1. Bi2SnHg (space group R-3m): r²SCAN+rVV10 real dielectric function ε_1(633 nm) -34, imaginary relative permittivity (2nk) at 633 nm 15
2. NbZr2B6 (space group P6/mmm): r2SCAN real dielectric function ε_1(633 nm) 1.6, imaginary relative permittivity (2nk) at 633 nm 15
3. HfRhPtIn (space group F-43m): r2SCAN real dielectric function ε_1(633 nm) 1.8, imaginary relative permittivity (2nk) at 633 nm 6.8
4. NaCl-type thorium monocarbide: r2SCAN real dielectric function ε_1(633 nm) 0.13, imaginary relative permittivity (2nk) at 633 nm 12
5. CuPt2Mg3Y3 (space group P-62m): r2SCAN real dielectric function ε_1(633 nm) -7.2, imaginary relative permittivity (2nk) at 633 nm 20
6. Al2GaZn5 (space group Immm): r2SCAN real dielectric function ε_1(633 nm) -51, imaginary relative permittivity (2nk) at 633 nm 23
7. Sc6As2Te3S (space group C2/m): r2SCAN real dielectric function ε_1(633 nm) 3.7, imaginary relative permittivity (2nk) at 633 nm 9.4
8. AlGa4Pd3Y2 (space group P-4m2): r2SCAN real dielectric function ε_1(633 nm) -9.0, imaginary relative permittivity (2nk) at 633 nm 13